According to RPBE, Al substituting for W at the coincidence interface of tetragonal WSi2(110) with Ta-terminated WC-type TaN(0001) (one solute atom per 0.71 nm², matched at 4:9 surface cells, rotated by 0.2°, TaN strained by 3.1% and 2.3%) (remark: the same calculation in r2SCAN missed its lab check; an idealized interface, with no sites tried inside the TaN; the conductor would break within itself first) has a Rice-Wang strengthening energy per solute atom (positive = strengthening, negative = embrittling), solute remaining on the TaN surface of -0.68 eV.